formula; symmetry; case; theory; remark; work function [eV]
BaSbAs; P3m1; (11-20) surface, 12.0 Å film; HSE; -; 3.23
MoIr2; -; (001) film, about 11 Å thick ({0001} on the underlying hexagonal axes), with Ni for the outermost Ir; GGA-PBEsol; -; 4.71
Nb4CrSi3; I4/mcm; (101) surface, 4.4 Å film; r²SCAN; -; 4.16
Pt6Cu5Sb; -; (001) film, about 12 Å thick (on the ordered crystal's own axes), with Ag for the outermost Cu; SOGGA; -; 4.96
Pd2AgSn; Fm-3m, #225; (110)-oriented surface, 4.5 Å film; r²SCAN+SOC; -; 4.48
HfIrGe; P63mc, #186; (10-10)-oriented surface, 11.0 Å film; r²SCAN; doubtful: the cells may differ in a second way, such as a distortion that only some of them made, so their differences needn't come from the stated change; 4.78
Y2ZrN3; P-3m1, #164; (10-10)-oriented surface, 8.7 Å film; r²SCAN+SOC; -; 3.40
BaZnAl3; -; (100) film, about 13 Å thick, with Cd for the outermost Zn; HISS; -; 3.65
TaNbWMo; F-43m, #216; (110)-oriented surface, 9.1 Å film; rMS-RPBEl; -; 4.48
Rb2HgGeSe4; I-42m, #121; (001)-oriented surface, 17.3 Å film; DFT-LDA; -; 5.39
Nb4SnC2P; P-6m2; (11-20) surface, 8.1 Å film; HSE; -; 4.03
IrIn2O6; Pnnm, #58; (001)-oriented surface, 13.1 Å film; HISS+SOC; -; 5.60
Co3NiSiGe; Pmn21, #31; (100)-oriented surface, 5.5 Å film; GGA-PBEsol; -; 4.92
B19′ TiPd; -; (010)-oriented surface, 13.6 Å film; optB86b-vdW; -; 4.35
WRuNiSi3; R3m, #160; (11-20)-oriented surface, 5.8 Å film; r²SCAN; -; 4.66
ZrPd4Al3; R-3m, #166; (10-10)-oriented surface, 6.3 Å film; rev-vdW-DF2; -; 4.07
CaPt2Ga2; I4/mmm; (100) surface, 8.2 Å film; r²SCAN+rVV10; -; 3.93
Ni2Sn3; P63/mmc, #194; (0001)-oriented surface, 18.5 Å film; GGA-PBEsol; -; 3.99
RuIr3; P4/mmm, #123; (110)-oriented surface, 3.8 Å film; GGA-PBEsol; -; 5.64
MnFe4PtNi2; Cm, #8; (010)-oriented surface, 4.1 Å film; HSE; -; 3.84
V4W3Cr; P4/mmm, #123; (110)-oriented surface, 8.5 Å film; r²SCAN; -; 4.85
LaRhSn3; I4mm, #107; (100)-oriented surface, 7.1 Å film; HISS+SOC; -; 4.19
Ba4InO; -; (001) film, about 9 Å thick (on the ordered crystal's own axes), with Pb for the outermost Ba; DFT-LDA; -; 2.61
Y2PtSi; -; (001) film, about 7 Å thick (on the ordered crystal's own axes), with Sc for the outermost Y; GGA-PBEsol; -; 3.21
Mg4In3; P63/m, #176; (0001)-oriented surface, 10.6 Å film; HISS; -; 3.78
TaPd2; Immm, #71; (010)-oriented surface, 5.8 Å film; r²SCAN; -; 4.37
CaMgY2; P4/mmm; (110) surface, 10.6 Å film; WC; -; 2.24
HfTaTi2Se8; C2/m, #12; sheet, 2 layers; HSE06+D3(BJ); doubtful; 5.10
IrSbAs; P21/c, #14; (001)-oriented surface, 5.9 Å film; GGA-PBEsol; -; 4.59
Sr3Ca4; -; (101) film, about 9 Å thick ({710} on the underlying cubic axes), with La for the outermost Ca; GGA-PBEsol; -; 2.70
CaAu2Al; Pnma; (100) surface, 11.2 Å film; HSE; -; 4.22
YNi2SiP; I4mm, #107; (100)-oriented surface, 7.7 Å film; HSEsol; -; 4.20